Computed values

When triclinic Sn4Cd4PNAs6 in P1 is calculated with SevenNet-0+D3(BJ) (machine-learned potential), the shear modulus (VRH average) is 11.31 GPa, the Hill-averaged Young's modulus is 31.72 GPa, the Poisson's ratio (Voigt–Reuss–Hill average) is 0.402, the longitudinal sound velocity v_l (polycrystalline) is 3.493 km s⁻¹, the polycrystalline transverse sound velocity is 1.413 km s⁻¹ and the Debye temperature from elastic constants is 160.8 K.
When trigonal Hg2TlRbSb2 in P-3m1 (in the CsTlHg2Sb2 lattice) is calculated with r2SCAN meta-GGA, the shear modulus (VRH average) is 11.55 GPa, the Hill-averaged Young's modulus is 29.56 GPa, the C11 is 59.98 GPa, the C12 is 33.12 GPa, the C13 is 9.25 GPa and the C33 is 20.12 GPa.
We ran PET-OMat-S (machine-learned potential) on rhombohedral Sn4Co2Ag in R-3m and found that its shear modulus (VRH average) is 32.59 GPa, its Hill-averaged Young's modulus is 86.16 GPa, its C11 is 122.5 GPa, its C12 is 62.55 GPa, its C13 is 54.24 GPa and its C33 is 138.2 GPa.
When BaPbBr in R-3m is calculated with SevenNet-0+D3(BJ) (machine-learned potential), the shear modulus (VRH average) is 4.44 GPa, the Hill-averaged Young's modulus is 12.62 GPa, the C11 is 33.27 GPa, the C12 is 27.28 GPa, the C13 is 22.58 GPa and the C33 is 30.59 GPa.
We ran SevenNet-l3i5 (machine-learned potential) on hexagonal Au5Mo in P-62m and found that its shear modulus (VRH average) is 17.81 GPa, its Hill-averaged Young's modulus is 50.98 GPa, its C11 is 155.1 GPa, its C12 is 112.1 GPa, its C13 is 112.8 GPa and its C33 is 129.4 GPa.
When MnFe6Ge6 in P6/mmm is calculated with SevenNet-l3i5 (machine-learned potential), the shear modulus (VRH average) is 50.85 GPa, the Hill-averaged Young's modulus is 135.2 GPa, the C11 is 213.4 GPa, the C12 is 104.0 GPa, the C13 is 72.25 GPa and the C33 is 266.7 GPa.
When tetragonal TiZnCu2S4 in I-4 is calculated with r2SCAN meta-GGA, the shear modulus (VRH average) is 24.69 GPa, the Hill-averaged Young's modulus is 67.45 GPa, the C11 is 105.7 GPa, the C12 is 71.53 GPa and the C13 is 73.46 GPa.
When monoclinic Zn4IrMn in C2/m is calculated with SevenNet-0 (machine-learned potential), the shear modulus (VRH average) is 43.31 GPa, the Hill-averaged Young's modulus is 116.4 GPa, the Poisson's ratio (Voigt–Reuss–Hill average) is 0.344, the longitudinal sound velocity v_l (polycrystalline) is 4.211 km s⁻¹, the polycrystalline transverse sound velocity is 2.053 km s⁻¹ and the Debye temperature from elastic constants is 286.9 K.
We ran Stillinger-Weber (force field) on monoclinic HgZn4S2Te3 in Cm and found that its shear modulus (VRH average) is 27.93 GPa, its Hill-averaged Young's modulus is 74.51 GPa, its Poisson's ratio (Voigt–Reuss–Hill average) is 0.334, its longitudinal sound velocity v_l (polycrystalline) is 4.379 km s⁻¹, its polycrystalline transverse sound velocity is 2.187 km s⁻¹ and its Debye temperature from elastic constants is 247.0 K.
When orthorhombic Hg3ZnSTe3 in Pmm2 is calculated with GGA-PBEsol, the shear modulus (VRH average) is 16.31 GPa, the Hill-averaged Young's modulus is 43.82 GPa, the Poisson's ratio (Voigt–Reuss–Hill average) is 0.343, the longitudinal sound velocity v_l (polycrystalline) is 3.031 km s⁻¹, the polycrystalline transverse sound velocity is 1.481 km s⁻¹ and the Debye temperature from elastic constants is 159.1 K.
When monoclinic Cd3Au2Ca2 in C2/m is calculated with PET-MAD-S 1.6 (machine-learned potential), the shear modulus (VRH average) is 21.78 GPa, the Hill-averaged Young's modulus is 57.87 GPa, the Poisson's ratio (Voigt–Reuss–Hill average) is 0.329, the longitudinal sound velocity v_l (polycrystalline) is 3.214 km s⁻¹, the polycrystalline transverse sound velocity is 1.624 km s⁻¹ and the Debye temperature from elastic constants is 189.8 K.
We ran CHGNet 0.3.0+D3(BJ) (machine-learned potential) on monoclinic gallium antimonate (GaSbO4) in C2/m and found that its shear modulus (VRH average) is 34.94 GPa, its Hill-averaged Young's modulus is 96.84 GPa, its Poisson's ratio (Voigt–Reuss–Hill average) is 0.386, its longitudinal sound velocity v_l (polycrystalline) is 5.825 km s⁻¹, its polycrystalline transverse sound velocity is 2.512 km s⁻¹ and its Debye temperature from elastic constants is 361.5 K.
When trigonal PdRbCsC2 in P3m1 is calculated with GGA-PBEsol, the shear modulus (VRH average) is 13.41 GPa, the Hill-averaged Young's modulus is 35.56 GPa, the C11 is 34.38 GPa, the C12 is 18.45 GPa and the C13 is 11.25 GPa.
We ran BEEF-vdW on CsClF in I4/mmm and found that its shear modulus (VRH average) is 6.22 GPa, its Hill-averaged Young's modulus is 16.49 GPa, its C11 is 23.44 GPa, its C12 is 11.37 GPa and its C13 is 9.17 GPa.
We ran MACE-MPA-0 (machine-learned potential) on monoclinic Hg3MgSr2 in Cm and found that its shear modulus (VRH average) is 12.25 GPa, its Hill-averaged Young's modulus is 31.66 GPa, its Poisson's ratio (Voigt–Reuss–Hill average) is 0.293, its longitudinal sound velocity v_l (polycrystalline) is 2.365 km s⁻¹, its polycrystalline transverse sound velocity is 1.280 km s⁻¹ and its Debye temperature from elastic constants is 137.4 K.
We ran r2SCAN meta-GGA on rhombohedral SnIn2Cu2Sb in R3m and found that its shear modulus (VRH average) is 19.55 GPa, its Hill-averaged Young's modulus is 53.76 GPa, its C11 is 100.2 GPa, its C12 is 56.51 GPa, its C13 is 60.30 GPa and its C33 is 90.49 GPa.